First-principles data

Formula, System, Theory, Remark, Energy relative to the polar o-phase (Pca2_1) film [meV per formula unit]
tetragonal (P42/nmc) ZrO2 with Be on 3.12% of the cation sites and compensating vacancies on 1.56% of the O sites, "clamped to the polar phase's (001) plane at 0% biaxial strain, in its own lowest orientation, one quasi-random Zr31BeO63 cell", GGA-PBEsol, the same calculation in r2SCAN+rVV10 missed its lab check, -0.3
polar orthorhombic (Pca21) ZrO2 with Sn on 6.25% of the cation sites, "clamped to the polar phase's (001) plane at -2% biaxial strain, in its own lowest orientation, one quasi-random Zr30Sn2O64 cell", r²SCAN, not checked against measurements, -17.7
Mg-doped tetragonal (P42/nmc) ZrO₂ with Mg on 6.25% of cation sites and compensating vacancies on 3.12% of O sites, "epitaxially strained to the (111) plane of the polar phase at 0% biaxial strain, in its own lowest-energy orientation, single Zr₃₀Mg₂O₆₂ SQS", HSE06 on r2SCAN+rVV10 geometries, the same calculation in r2SCAN+rVV10 missed its lab check, -6.1
polar Pca2₁ phase of ZrO₂ with 6.25 cat.% La and 6.25 cat.% Nb, "epitaxially strained to the (001) plane of the polar phase at 0% biaxial strain, in its own lowest-energy orientation, single Zr₂₈La₂Nb₂O₆₄ SQS", HSE06 on r2SCAN+rVV10 geometries, not checked against measurements, 0.0
"Pca2₁ HfO₂ with 12.5% Al on cation sites, compensated by vacancies on 3.12% of O sites", "epitaxially strained to the (001) plane of the polar phase at +2% biaxial strain, in its own lowest-energy orientation, single Hf₂₈Al₄O₆₂ SQS", HSE06 on r2SCAN+rVV10 geometries, not checked against measurements; a more distorted form of the stress-free polar phase is lower; the best-oriented polar phase is strongly distorted, -17.1
"La-substituted Pbca HfO₂ (antipolar orthorhombic), La/(all cations) = 6.25%, compensating O vacancy site fraction = 1.56%", "epitaxially strained to the (111) plane of the polar phase at +1% biaxial strain, in its own lowest-energy orientation, single Hf₃₀La₂O₆₃ SQS", LDA, not checked against measurements, -11.9
"polar orthorhombic ZrO₂ (S.G. 29, Pca21), 3.12% O site vacancies, uncompensated", "epitaxially constrained to the polar phase's 0% biaxially strained (111) plane, in its own most stable orientation, Zr₃₂O₆₂ cell", r2SCAN+rVV10, not checked against measurements, 0.0
"polar orthorhombic Hf₀.₅Zr₀.₅O₂ (S.G. 29, Pca21), 3.12% O site vacancies, uncompensated", "epitaxially strained to the (001) plane of the polar phase at -2% biaxial strain, in its own lowest-energy orientation, single Hf₁₆Zr₁₆O₆₂ SQS", HSE06 on r2SCAN+rVV10 geometries, not checked against measurements, -24.3
"Ti-substituted HfO₂ (monoclinic, P21/c) with a Ti cation fraction of 6.25%", "epitaxially strained to the (111) plane of the polar phase at -2% biaxial strain, in its own lowest-energy orientation, single Hf₃₀Ti₂O₆₄ SQS", HSE06 on r2SCAN+rVV10 geometries, not checked against measurements; the monoclinic phase is strongly distorted, -40.7
Pbcn Hf₀.₅Zr₀.₅O₂, "epitaxially strained to the (101) plane of the polar phase at +3% biaxial strain, in its own lowest-energy orientation, single Hf₁₆Zr₁₆O₆₄ SQS", GGA-PBEsol, not checked against measurements, 25.5
"Pca2₁ HfO₂ with 12.5% Gd on cation sites, compensated by vacancies on 3.12% of O sites", "epitaxially strained to the (001) plane of the polar phase at +2% biaxial strain, in its own lowest-energy orientation, single Hf₂₈Gd₄O₆₂ SQS", GGA-PBEsol, not checked against measurements, -15.8
Nd-doped tetragonal (P42/nmc) ZrO₂ with Nd on 6.25% of cation sites and compensating vacancies on 1.56% of O sites, "epitaxially strained to the (001) plane of the polar phase at 0% biaxial strain, in its own lowest-energy orientation, single Zr₃₀Nd₂O₆₃ SQS", GGA-PBEsol, the same calculation in r2SCAN+rVV10 missed its lab check, 7.3